DFT results

NMe3 adsorbed on Ru(0001), with a full layer of H in fcc hollows, intact molecule, surface coverage 0.99 nm^-2 by r²SCAN+rVV10 → Q_Bader(adsorbate), net 0.09 e, adsorbate-induced work function change -0.79 eV
amorphous InGaZnO4 quenched at 3 K/ps, O atom (neighbours Ga at 1.91 Å (which has 3 O), Ga at 1.99 Å (5 O), Zn at 2.04 Å (4 O), Zn at 2.09 Å (4 O); 2.94 Å from the defect) at an O vacancy (charge +1; the missing O was bonded to 2 Ga and 1 Zn; nearest metals Ga at 1.8 Å, Zn at 2.0 Å, Ga at 2.6 Å, Ga at 3.0 Å and Zn at 3.5 Å) by HSE06 on r²SCAN geometries (remark: a learned potential made the glass; this form is never the stable one in HSE06) → integrated s spin density within the atom's PAW sphere 0.006 electrons, p-projected spin density integrated over the atomic PAW sphere 0.039 electrons
palladium silicide in P-62m, palladium vacancy (VPd), 3-fold Wyckoff position with m2m site symmetry, lowest form of this kind found by r²SCAN + dilute-defect thermodynamics with r²SCAN vibrations (remark: this method missed its lab check on diffusion in compounds; the vibrations may not be converged with the k-points; the crystal distorts easily, so it may depend on the cell; may be far off, as the crystal is nearly unstable) → log10 c_eq (per lattice site) at 400 °C, stoichiometric composition -8.7, log10 of the equilibrium defect concentration per lattice site at 400 °C with 0.2 at.% excess Pd -11.6, log10 of the equilibrium defect concentration per lattice site at 400 °C with 0.2 at.% excess Si -5.4
single gas-phase pair of neutral Si and Rb atoms, vs. E_cm, classical scattering on the repulsive part of V(r), lowest state found by scalar-relativistic Hartree-Fock (remark: not checked against measurements) → cross section for momentum transfer at an energy of 100 eV 4.08 Å², cross section for momentum transfer at an energy of 300 eV 2.24 Å², cross section for momentum transfer at an energy of 1000 eV 1.06 Å², cross section for momentum transfer at an energy of 3000 eV 0.491 Å²
A-lanthanum(III) oxide, substitutional tin impurity at the lanthanum site (SnLa), most favourable atomic arrangement for each defect charge by DD-r²SCAN (remark: not checked against measurements) → charge-state -1 relaxation volume, Fermi level pinned to the valence band edge 1.5 Å3, relaxation volume in charge state -1 with the Fermi level at the conduction band minimum 1.0 Å3, ∂E^f/∂ε_biax, (001) plane, tensile ε > 0, q = -1, E_F = VBM -38 meV/%, slope of defect formation energy vs. tensile strain, uniaxial stress along [100], charge -1, Fermi level at the valence band edge -7 meV/%
polar o-phase (Pca21) HfO2 (111) film with 5 layers of metal ions and vacuum on both sides, P ∥ c, 4 × (O → NH) per face, 45 Å² cell by one-shot HSE06 on r²SCAN+rVV10 orbitals and geometries (remark: this method missed its lab check; sensitive to the arrangement of H; the k-mesh can miss a band edge) → bulk-referenced ionization potential of the positively polarized surface 5.55 eV, E_vac − E_VBM(bulk) at the negative polar surface 7.17 eV
gaseous ScF3, name: scandium trifluoride by B2GP-PLYP-D3(BJ)//ωB97X-D3(BJ) (remark: not checked against measurements) → ionization energy without geometry relaxation 14.16 eV, EA (vertical) 0.79 eV, adiabatic electron affinity 1.01 eV, vertical detachment energy of the anion 1.28 eV
amorphous Ga-Zn mixed oxide with a molar Ga-to-Zn ratio of 2:1, Ga atom (bonded to 4 O at 1.83 to 1.87 Å), non-defective cell, melt-quench realization 2 by LAK on r²SCAN geometries (remark: such values missed their lab check; a learned potential made the glass) → NQCC C_Q for Ga-71 16.1 MHz
CH3CC(ads) → CH2CC(ads) + H(ads) on Si-terminated NiSi2(111) by harmonic transition-state theory on RPBE//rev-vdW-DF2 → base-10 logarithm of the forward reaction rate constant in s⁻¹ at 200 °C -1.0, base-10 logarithm of the forward reaction rate constant in s⁻¹ at 300 °C 1.3, base-10 logarithm of the forward reaction rate constant in s⁻¹ at 400 °C 2.9, log10(k_rev/s⁻¹) at 300 °C, per site at unit coverages 3.5
CH3CCH* on the Si-terminated RhSi(011) surface (MnP structure type, axes b < a < c) by r²SCAN+rVV10//rev-vdW-DF2 (remark: the same calculation in rev-vdW-DF2 missed its lab check) → E_ads (negative if bound) -2.29 eV, ΔE_form (ref. CH4(g) and H2(g)) 3.01 eV
Pt adatom on a free-standing 1H-WSe2 monolayer containing a single top-layer Se vacancy by r²SCAN+rVV10 (remark: not checked against measurements) → energy barrier for penetration through the sheet from above, measured from the landing site 5.01 eV, ΔE‡ for upward passage through the sheet, relative to the landing site on the lower face 1.56 eV
aqueous cleavage of the Si-N bond of Si(NH2)3-NH2 (a cluster model of silicon nitride) by acetic acid, microsolvated by 3 extra waters, 1 mol/L etchant, associative route by LC-ωPBE-D3(BJ)/SMD//B3LYP-D4 (remark: this method missed its lab check; ωB97M-V's Si-N barriers are far below those from measured etch rates) → Δ‡G at 25 °C (greatest increase from the reactants or any preceding local minimum) 22.8 kJ/mol, per-bond log10 TST rate (rate in s⁻¹) for 1 M etchant at T = 25 °C 8.8
detachment of CH3C(O)CHC(CH2)O from the Rh adatom of Rh(CH3C(O)CHC(CH2)O)* on Rh(111), with CH3C(O)CHC(CH2)O remaining on the surface by rev-vdW-DF2 (remark: this method puts whole depositions too far uphill) → reaction energy with each species adsorbed separately 0.39 eV
zirconium disilicide in Cmcm, (021) surface plane, outer planes as cut: Zr/Si/Si/Si at depths of 0.0/0.7/1.0/2.0 Å, axes: 3.7 × 14.8 × 3.7 Å by rev-vdW-DF2 (remark: not checked against measurements) → work function Φ 3.6 eV; vs experiment: ZrSi2 (Cmcm): work function 3.9 eV
beta-silicon nitride, hydrogen-silicon pair (H_i–Si_N), charge -1, spin 1/2, on the N site with 3 Si at a mean 1.74 Å, about C1 symmetry, nucleus: H with 1 Si at 1.57 Å, part of the defect, 1.57 Å from the atom with the most spin by HSE06 (remark: this charge is never the stable one) → ¹H isotropic hyperfine coupling constant 345 MHz, ¹H anisotropic hyperfine constant b (A∥ = a + 2b) 1.09 MHz, ∫(ρ↑ − ρ↓) dV over the atom's Voronoi cell 0.207 electrons, PAW-sphere s spin population of the atom 0.089 electrons, p-projected spin magnetization within the atom's PAW sphere -0.001 electrons
(10-10) surface of GaN with one NH2 group on each outermost gallium atom and one hydrogen atom on each outermost nitrogen atom, reaction N-GaMe2* + NH2 → N-GaMe(CH2)* + NH3 (hydrogen abstraction by a radical; following N-H* + GaMe3 → N-GaMe2* + CH4; the grafted Ga is bonded to one N and one NH2 of the surface), simulation box cross-sectional area: 0.99 nm2 by HSE06-D3(BJ)//r²SCAN+rVV10 → lowest unoccupied eigenvalue of the final-state slab (E_vac = 0, any gas-phase product removed) -2.28 eV
amorphous In2O3, O atom (neighbours In at 2.11 Å (which has 5 O), In at 2.22 Å (6 O), In at 2.23 Å (6 O), In at 2.26 Å (6 O)), pristine, quenched model 1, 1 eV broadening, energies calibrated against the measured ZnO peak by LAK with a full core hole on r²SCAN geometries (remark: such values missed their lab check; a learned potential made the glass) → X-ray absorption onset E_onset at the O K edge (0.25 Mb criterion) 531.38 eV, centroid energy of the O K-edge absorption spectrum between 528 and 548 eV 538.32 eV, O K-edge NEXAFS peak position (1st of 3) 533.0 eV, energy position of oxygen K-edge XANES peak 2 of 3 535.5 eV, O K-edge absorption peak energy (3rd of 3 peaks) 537.2 eV
reaction Ir(EtCp)* + H* → Ir* + EtCpH* on Ir(211), EtCpH: 1-ethylcyclopentadiene by rev-vdW-DF2 (remark: this method missed its lab check; the saddle is only one stage's, and another may be higher; DFT didn't follow the whole path) → energy barrier measured from the isolated adsorbed reactants 1.52 eV
the reaction SiBr4* → SiBr3* + Br* on Mo(111) by harmonic transition-state theory on r²SCAN+rVV10//rev-vdW-DF2 (remark: the same calculation in rev-vdW-DF2 missed its lab check on barriers; it probably has a faster way to split; no saddle, as the path falls straight to the products; a reactant or product has no intact minimum; further bonds break past the saddle) → log10(k_rev/s⁻¹) at 300 °C, per site at unit coverages 5.8
YAu2 in I4/mmm by RPBE (remark: not checked against measurements) → λ_ep 0.224, electron–phonon transport coupling parameter λ_tr for current along a 0.245, λ_tr,c 0.208, ω_ln (log-averaged phonon frequency) 8.91 meV
rutile (titania), manganese interstitial defect (Mn_i) by r²SCAN → nearest-neighbour Mn–O distance, charge state +7 1.62 Å, nearest-neighbour Mn–O distance, charge state +6 1.64 Å, nearest-neighbour Mn–O distance, charge state +4 1.82 Å, nearest-neighbour Mn–O distance, charge state +2 1.84 Å, nearest-neighbour Mn–O distance, charge state +1 1.90 Å
clean monoclinic ZrO2(-111) slab, Si atom (in C3H9Si; bonded to 3 C, and to O of the surface) of reacted SiMe3Cl (split into C3H9Si (on O) and Cl (on Zr)), surface concentration Γ = 0.75 nm⁻² by PBEsol ΔSCF on r²SCAN+rVV10 geometries (remark: its lab check passed, but had no case like this; other products may be lower) → Si 2p3/2 core ionization energy (relative to the vacuum level of the surface with no adsorbate, calibrated using one experimental peak) 105.82 eV
dissociative electron ionisation of an isolated WCl2(NH2) molecule into WCl2⁺, neutral NH2 and 2 outgoing electrons by B2GP-PLYP-D3(BJ)//ωB97X-D3(BJ) (remark: not checked against measurements) → thermodynamic threshold energy at 0 K 12.26 eV
the Σ73 (981)[-111] symmetric tilt grain boundary in fcc Cu by r²SCAN + Landauer transport (remark: this method missed its lab check; may include another fault beside the boundary; a lower structure may exist; may depend on the cell's size; the boundary changed form in its last relaxation) → RA 0.0554 fΩ m², mean electron reflection probability 6.09 %, areal Landauer conductance 1.099 ×10¹⁵ S/m²